First-principles data

Compound, Symmetry, System, Method, Ionization potential [eV]
AlIn2As2Sb, "Imm2, #44", "(0 1 0) facet, film thickness 6.4 Å", DFT (r2SCAN), 4.9